| crystal | space group | functional | remark | mixing energy relative to Hf₂Ti₂BiSb and Hf₂Ti₂AsSb in the I4mm structure [meV/atom] |
|---|---|---|---|---|
| orthorhombic Hf₄Ti₄BiAsSb₂ | Amm2, no. 38 | revTPSS | doubtful: it includes the strain energy of another functional's geometry | 27.85 |